First-principles data

PET-OMAD-S (machine-learned potential) predicts that BaSrMg4As4 (C2/m) has a bulk modulus of 47 GPa.
HSE06 predicts that Al8NiZr2 (P4/mmm) has a bulk modulus of 114 GPa.
rVV10 gives HfPtSe6Sn (Cm) a bulk modulus of 36 GPa.
r²SCAN gives Ge3S2Sn3Te4 (Cm) a bulk modulus of 29 GPa.
PBEsol predicts that MoCoAl2 (P4/mmm) (remark: not the ground state; doubtful) has a bulk modulus of 185 GPa.
PET-OMat-S (machine-learned potential) predicts that C3HfNb2Ta3 (P3m1) has a bulk modulus of 209 GPa.
PET-MAD-S 1.6 (machine-learned potential) predicts that ordered BeZnS0.5Te1.5 (Pmm2) has a bulk modulus of 57 GPa.
PET-MAD-S 1.6 (machine-learned potential) predicts that ordered Hf2.5Zr0.5Rh2Cu (I4/mmm) has a bulk modulus of 141 GPa.